{"compound": "Ga4Sb3As", "space_group": "Cm", "system": "+1% biaxial strain in the (001) plane", "method": "GGA-PBE", "strain energy per atom [meV atom⁻¹]": 1.456, "⟨σ_∥⟩ (tension positive) [GPa]": 0.890}
{"compound": "Zn2SeS", "space_group": "P-4m2", "system": "+1% isotropic strain within the (001) plane", "method": "GGA-PBEsol", "strain energy per atom [meV atom⁻¹]": 0.937, "⟨σ_∥⟩ (tension positive) [GPa]": 0.795}
{"compound": "Ga3NPAs", "space_group": "Cm", "system": "+2% biaxial strain parallel to (001), zero out-of-plane strain", "method": "PET-MAD-S 1.6 (machine-learned potential)", "strain energy per atom [meV atom⁻¹]": 9.631, "⟨σ_∥⟩ (tension positive) [GPa]": 4.144}
{"compound": "MgAg", "space_group": "R-3m", "system": "-4.5% biaxial strain parallel to (0001), zero out-of-plane strain", "method": "SevenNet-l3i5 (machine-learned potential)", "strain energy per atom [meV atom⁻¹]": 32.95, "⟨σ_∥⟩ (tension positive) [GPa]": -7.081}
{"compound": "CdHgSTe", "space_group": "P3m1", "system": "+0.8% isotropic strain within the (0001) plane", "method": "revPBE", "strain energy per atom [meV atom⁻¹]": 0.769, "⟨σ_∥⟩ (tension positive) [GPa]": 0.482}
{"compound": "HfTi4S3Se7", "space_group": "P3m1", "system": "+2.4% isotropic strain within the (0001) plane", "method": "r²SCAN+D3(BJ)", "strain energy per atom [meV atom⁻¹]": 10.88, "⟨σ_∥⟩ (tension positive) [GPa]": 3.328}
{"compound": "WO3", "space_group": "P4/nmm", "system": "+2.25% uniaxial strain along [001]", "method": "PET-OMat-S (machine-learned potential)", "remark": "doubtful", "strain energy per atom [meV atom⁻¹]": 4.592, "uniaxial stress σ (positive in tension) [GPa]": 4.060}
{"compound": "GeSi9", "space_group": "Cm", "system": "ε = +2% along [010], all other strain components zero", "method": "Tersoff (force field)", "strain energy per atom [meV atom⁻¹]": 4.385, "uniaxial stress σ (positive in tension) [GPa]": 3.430}
{"compound": "MgSnO2", "space_group": "Imma", "system": "ε = +1.5% along [010], all other strain components zero", "method": "SevenNet-l3i5+D3(BJ) (machine-learned potential)", "strain energy per atom [meV atom⁻¹]": 2.194, "uniaxial stress σ (positive in tension) [GPa]": 2.796}
{"compound": "ZrTaN2", "space_group": "P-6m2", "system": "-1.5% [11-20] uniaxial strain", "method": "PET-MAD-S 1.6 (machine-learned potential)", "strain energy per atom [meV atom⁻¹]": 3.624, "uniaxial stress σ (positive in tension) [GPa]": -6.975}
{"compound": "Mn3IrN", "space_group": "Pm-3m", "system": "+0.5% biaxial strain in the (001) plane", "method": "SevenNet-0 (machine-learned potential)", "strain energy per atom [meV atom⁻¹]": 0.186, "⟨σ_∥⟩ (tension positive) [GPa]": 0.512}
{"compound": "Fe2AsI", "system": "free-standing 2D crystal, -0.5% in-plane uniaxial strain perpendicular to the shortest lattice vector", "method": "PET-OMat-S (machine-learned potential)", "strain energy per atom [meV atom⁻¹]": 0.081, "uniaxial membrane stress (negative in compression) [N/m]": -0.160}
{"compound": "Ti2MoNiSi4", "space_group": "Pm", "system": "strained +6.75% in shear between [010] and [001]", "method": "MACE-MPA-0 (machine-learned potential)", "strain energy per atom [meV atom⁻¹]": 27.16, "shearing stress [GPa]": 9.097}
{"compound": "YScAlN3", "space_group": "P3m1", "system": "-2.4% uniaxial strain along [1-100]", "method": "LDA", "strain energy per atom [meV atom⁻¹]": 6.704, "uniaxial stress σ (positive in tension) [GPa]": -8.161}
{"compound": "AlIn2Ga3N6", "space_group": "Cm", "system": "+0.5% [100] uniaxial strain", "method": "GFN1-xTB (tight binding)", "strain energy per atom [meV atom⁻¹]": 0.128, "uniaxial stress σ (positive in tension) [GPa]": 0.573}
{"compound": "InGa2As3", "space_group": "Imm2", "system": "+1% isotropic strain within the (010) plane", "method": "GGA-PBEsol", "strain energy per atom [meV atom⁻¹]": 1.921, "⟨σ_∥⟩ (tension positive) [GPa]": 1.228}